Computed values

RPBE//rev-vdW-DF2 gives N(CH₃)₂ on Si-terminated tetragonal WSi₂(112) (remark: the same calculation in rev-vdW-DF2 missed its lab check) an energy of formation from CH₄(g), NH₃(g) and H₂(g) of 1.47 eV.

r2SCAN+rVV10//rev-vdW-DF2 predicts that CH₃C(CH)O on Mo(110) (remark: the same calculation in rev-vdW-DF2 missed its lab check) has an energy of formation from CH₄(g), H₂O(g) and H₂(g) of 1.46 eV.

r2SCAN+rVV10//rev-vdW-DF2 gives atomic Si adsorbed on Ni/Si-terminated NiSi(111) precovered with 7.8 O per nm² (1.16 nm² cell) (remark: the same calculation in rev-vdW-DF2 missed its lab check on clean surfaces; the surface itself rearranges; the layer rearranges into a lower form than its reference; the layer has a lower arrangement that the search missed; the search may have missed a lower arrangement of the layer) a formation energy with SiH₄(g) and H₂(g) as reference states of -1.04 eV and a change in adsorption energy relative to the clean surface (positive = weaker binding) of -0.25 eV.

r2SCAN+rVV10//rev-vdW-DF2 predicts that Ta(C₂H₄)(CH₃)₃Cl adsorbed on the Al-terminated Al₃Ta(110) surface (remark: the same calculation in rev-vdW-DF2 missed its lab check) has a formation energy ΔE_f with respect to solid tantalum and gaseous CH₄, HCl and H₂ of 2.44 eV.

r²SCAN gives substitutional N on the O site in amorphous Ga-Zn-O (Ga:Zn = 1:5) (at an O site originally bonded to Zn at 1.89 Å, Zn at 1.94 Å, Zn at 1.96 Å, Zn at 2.19 Å, Fermi level at the conduction band minimum, against ½N2 and ½O2) (remark: a learned potential made the glass; not checked against measurements, and a related check on crystals missed; one site in one model) a charged-state formation energy (q = +1) of 5.07 eV and a charged-state formation energy (q = -1) of 3.79 eV.

rev-vdW-DF2 gives ring-C6 adsorbed on Ir(111) (ring-C6: a ring of bare carbon atoms) (remark: this method missed its lab check) a formation energy with CH₄(g) and H₂(g) as reference states of 10.10 eV.

HISS gives H_i point defect near the interface of a-HfO₂ on a-InGaZnO₄ (1.7 Å into the amorphous HfO2 from interface 1, bonded to 1 O at charge +1, bonded to 1 O at charge -1, Fermi level at the VBM of amorphous InGaZnO4, against H2 molecules) (remark: one site in one model; the H stays a proton, with its electrons on the stack's own atoms; not checked against measurements) a ΔH_f (q = -1) of 3.36 eV.

HISS predicts that an N vacancy near the interface of Si₃N₄ on the polar faces of Al₀.₂₅Ga₀.₇₅N (1.8 Å into the amorphous Si3N4 from interface 2, the N face, (000-1), of Al0.25Ga0.75N against Si3N4, at a site bonded to 3 Si, Fermi level at the VBM of Al0.25Ga0.75N, against N2 molecules) (remark: one site in one model; not checked against measurements) has a ΔH_f (q = +3) of -3.58 eV, a ΔH_f (q = +2) of -2.04 eV, a ΔH_f (q = +1) of 0.40 eV and a ΔH_f (q = -1) of 5.99 eV.